First-principles data

| compound | case | functional | remark | result |
|---|---|---|---|---|
| pristine Cu(111) | ordered monolayer of the phosphonic acid C10H6F17O3P (R-PO(OH)2 → RPO3H* + ½ H2, R = 1H,1H,2H,2H-perfluorodecyl), molecules packed at 2.6 per nm², 1 to a cell | optB88-vdW on rev-vdW-DF2 geometries | not checked against measurements; noisy by about 0.05 eV | work function of the bare surface 5.09 eV |
| water interstitial (H2O or 2 OH) in amorphous In-Ga-Zn oxide of atomic ratio In:Ga:Zn = 4:2:3 | mean over sites beside voids, Fermi level at the conduction band minimum, against water vapour | r2SCAN | a learned potential made the glass; not checked against measurements, and a related check on crystals missed; without dispersion | formation energy (charge 0, as two hydroxyls) -1.24 eV; formation energy (charge 0, as a whole molecule) -0.65 eV |
| the reaction Ni(cyclo[CCHCHCHCH])* → Ni* + cyclo[CCHCHCHCH]* on Ni(111) | - | harmonic transition-state theory on rev-vdW-DF2 | this method missed its lab check on barriers; the saddle has no imaginary mode on a rigid slab | 200 °C forward rate constant, log10(k/s⁻¹) 4.2; 300 °C forward rate constant, log10(k/s⁻¹) 5.7; 400 °C forward rate constant, log10(k/s⁻¹) 6.7; log10(k_rev/s⁻¹) at 300 °C, per site at unit coverages 12.3 |
| H_i point defect near the interface of a-HfO₂ on a-Al₂O₃ | depth of 1.4 Å in amorphous Al₂O₃ from interface 2, 1 O neighbor(s) in charge state +1, 2 Hf neighbor(s) in charge state -1 | HSE06 | one site in one model; shallow levels aren't counted; its depth differs with its charge | equilibrium charge state for EF = E_VBM of a-HfO₂ 1 e; q at EF = E_CBM of amorphous HfO₂ -1 e |
| amorphous indium zinc oxide with an atomic In:Zn ratio of 5:1 | In atom (neighbours O at 2.10, 2.13, 2.13, 2.18 and 2.19 Å; H at 2.12 Å; nearest metal Zn at 3.07 Å; 2.12 Å from the defect) at interstitial H (charge 0; as H on metal; nearest metals In at 2.0 Å, In at 2.1 Å, Zn at 3.1 Å, In at 3.2 Å and In at 3.5 Å) | r2SCAN | a learned potential made the glass; the structure isn't a minimum in HSE06; this form is never the stable one in HSE06 | integrated s spin density within the atom's PAW sphere -0.010 electrons; p-projected spin density integrated over the atomic PAW sphere 0.000 electrons; d-orbital spin population in the atom's PAW sphere 0.017 electrons |
| bare W(110) surface | reaction [C4H10O3P]H* + Hf(MeCp)2Me(OMe) → [C4H10O3P]Hf(MeCp)2(OMe)* + CH4 (Hf(MeCp)2Me(OMe) = methoxo(methyl)bis(methylcyclopentadienyl)hafnium) at a full inhibitor layer of butylphosphonic acid (bound by BuPO3H2 → PC4H10O3* + ½ H2; 5.4 per nm²), 1.48 nm² surface unit cell | optB88-vdW//r2SCAN+rVV10 | not checked against measurements; from a constrained structure, not a true saddle | ΔE‡ relative to the separated reactants 4.44 eV; ΔE‡ (from the adsorbed state) 5.26 eV |
| adsorbed SiCl₄ on a fluorinated wz-ZnO (101̄0) surface carrying 11.9 F atoms per nm² | associative (non-dissociative) adsorption at 0.75 nm⁻² | HSE06-D3//r2SCAN+rVV10 | not checked against measurements; the surface is metastable, as it has a lower form; at best metastable, as a reacted form is lower in r2SCAN+rVV10 | ΔE_ads (negative means binding) -0.56 eV |
| gaseous Ru(O)H | name: hydridooxoruthenium | B2GP-PLYP-D3(BJ)//ωB97X-D3(BJ) | not checked against measurements; a ground state's spin is unsure | adiabatic ionization energy 9.01 eV |
| Si2=N• dangling bond near the Si₄O₅N₂/Si(001) interface | 3.7 Å into the amorphous Si4O5N2 from interface 2, total charge 0, reaction: N-H → bare N + H on a nearby anion | r2SCAN | one path at one site in one model; only H's modes are counted; not checked against measurements | ΔZPE of the forward barrier for H -0.091 eV; zero-point energy of the transition state minus that of the reactant state, with deuterium -0.064 eV; zero-point energy correction to the reverse barrier for hydrogen -0.089 eV; zero-point correction to the reverse barrier with deuterium -0.063 eV; ΔE_ZPE (reaction, H) -0.002 eV; reaction-energy shift from zero-point motion for ²H -0.001 eV |
| alpha-quartz O₂Si | hydrogen–zirconium defect pair (Hᵢ–Zr(Si)), charge 0, spin 1/2, about C1 symmetry, nucleus: Si with 4 O at 1.61 to 1.67 Å, 3.14 Å from the atom with the most spin | PBEsol on HSE06 geometries | this charge is never the stable one; the isotropic part lacks core polarization | ²⁹Si isotropic hyperfine coupling constant -27.1 MHz; b(²⁹Si) (A∥ = a + 2b) -5.12 MHz |
| the reaction SiClF2* → SiF2* + Cl* on Ni/Si-terminated NiSi(111) | - | r2SCAN+rVV10//rev-vdW-DF2 | not checked against measurements | reaction energy for separately adsorbed reactants and products -0.53 eV |
| hydrogenated amorphous silicon carbonitride (a-SiCN:H, 21 at.% H, Si₄₆N₃₂C₂₆H₂₈ cell) | one Ar atom, bottleneck ring of one model cell (6 Si, 3 C, 3 N), center-to-nearest-atom distance 1.29 Å in the undisturbed glass, minimum contact distance 1.98 Å (Ar···H) | r2SCAN on r2SCAN+rVV10 geometries | not checked against measurements; the glass is a bond-switching model | ETS − E_gas for permeation (TS: highest point of the easiest path through the glass, gas: free-gas reference state) 5.07 eV; ETS − E_min for diffusion (TS: highest point of the easiest path through the glass, min: lowest-energy site) 4.98 eV |
| gaseous Bi(OH) | name: hydroxobismuth | ωB97M-V//ωB97X-D3(BJ) | not checked against measurements | vertical IP 7.85 eV; adiabatic ionization energy 7.78 eV; vertical electron affinity (VEA) 1.05 eV; EA_adiab 1.19 eV; vertical photodetachment energy of the anion 1.22 eV |
| the aqueous cleavage of the Si-C bond of Si(OH)3-CH2Cl (a cluster model of a low-k film, as made or after a plasma) by HF | 3 further explicit waters, etchant at 1 mol/L, associative path | B3LYP-D4/C-PCM | this method missed its lab check | Gibbs free energy at 25 °C of the upper point relative to the lower point (points taken from the ωB97M-V barrier) 157.9 kJ/mol |
| the gas-phase dissociation ZnClBr → ZnCl + Br | - | r2SCAN-D4//ωB97X-D3(BJ) | not checked against measurements | bond strength (BDE, 0 K) 3.86 eV |
| Pca21-phase Hf₀.₅Zr₀.₅O₂ doped with 6.25% La and 3.12% Si (cation-site basis) and containing 1.56% compensating O vacancies (O-site basis) | stress-free, single Zr₁₅Hf₁₄La₂SiO₆₃ special quasirandom structure, collective polarization reversal through the nonpolar tetragonal intermediate | r2SCAN | not checked against measurements; includes an atom's hop to another site | polarisation switching barrier 34.5 meV per formula unit; energy difference between the reversed and initial states at fixed dopant positions -9.1 meV per formula unit; switched charge density along c divided by two (Ps) 44.2 μC/cm2 |